Simulation summary

| crystal | symmetry | case | functional | theoretical band gap [eV] |
|---|---|---|---|---|
| ScAl₃N₄ | Amm2, orthorhombic | under biaxial strain of +1% in the (010) plane | M06-HF | 9.7 |